Computed values

With r²SCAN+rVV10, we obtain for PaTl5S6 [C2/m] a mean Bader basin volume (Tl) of 27.3 Å³, a mean Bader basin volume (Pa) of 18.9 Å³ and a mean Bader basin volume (S) of 27.3 Å³.
Calculations on Ga5Fe2Ti4 [P2/m] with DFT-r2SCAN yield a net magnetic moment of 0.1 μB/atom.
With DFT-r2SCAN, we obtain for Mn2RhPt [I4/mmm] (remark: metallic, and in good metals electrons carry most of the heat) an electronic thermal conductivity by Wiedemann Franz at 300 K (PBEsol) of 31 W/(m K), a bulk over shear modulus of 1.90, a longitudinal sound speed of 4.85 km/s, a transverse sound speed of 2.70 km/s, a mean sound speed of 3.00 km/s, a Debye temperature of 369 K and a minimum lattice thermal conductivity of 0.97 W/(m K).
Calculations on Mg4CaGe2 [P42/mnm] with DFT-r2SCAN yield a states at the Fermi level of 0.32 per eV per atom.